Relaxed structures from a DFT study of the gas-phase insertion NbF5 + SiHCl → Nb(SiHClF)F4

They can include metastable forms and fragments. Learned potentials proposed many of the starting structures.

A free molecule (1 Cl, 5 F, 1 H, 1 Nb and 1 Si atoms, singlet), relaxed in ωB97X-D3(BJ):
9
pbc="F F F"
Nb 0.821 0.672 0.605
F -0.747 1.287 1.405
F 1.616 0.104 2.162
F 1.176 2.255 -0.269
F 1.905 -0.356 -0.528
F -2.233 -1.166 0.279
Si -0.881 -0.912 -0.525
H -0.403 -2.218 -1.022
Cl -1.255 0.335 -2.109

An intermediate (1 Cl, 5 F, 1 H, 1 Nb and 1 Si atoms, singlet), relaxed in ωB97X-D3(BJ):
9
pbc="F F F"
Nb 0.531 -0.54 0.556
F 0.381 0.669 1.96
F -0.416 -1.968 1.22
F 2.278 -0.903 0.977
F 0.763 -1.072 -1.198
F -1.502 0.037 0.082
Si -1.236 1.635 -0.639
H 0.425 1.118 -0.338
Cl -1.224 1.024 -2.622
